{"formula": "NdRhIn5", "sg": "P4/mmm", "xc": "r²SCAN", "formation energy per atom [eV atom⁻¹]": -0.6}
{"formula": "CuMg2Co3O8", "sg": "R3m", "xc": "r²SCAN+U", "formation energy per atom [eV atom⁻¹]": -1.6}
{"formula": "ZrTi2Sb", "sg": "Cmcm, orthorhombic", "xc": "r²SCAN", "number of 4d electrons per zirconium atom in filled states": 3.3, "mean energy of the filled zirconium 4d states measured from the Fermi level [eV]": -2.20, "number of 3d electrons per titanium atom in filled states": 3.0, "mean energy of the filled titanium 3d states measured from the Fermi level [eV]": -1.36, "number of 5s electrons per antimony atom in filled states": 1.5, "mean energy of the filled antimony 5s states measured from the Fermi level [eV]": -10.59}
{"formula": "Sc4AsP2S", "sg": "P2/m", "xc": "r²SCAN", "plasma frequency ω_p [eV]": 3.99, "root-mean-square Fermi velocity [×10⁵ m/s]": 7.14, "λ × ρ_0 [×10⁻¹⁶ Ω m²]": 22.2, "smallest intraband plasma frequency [eV]": 3.93, "largest intraband plasma frequency [eV]": 4.03, "best-axis ρλ [×10⁻¹⁶ Ω m²]": 21.8}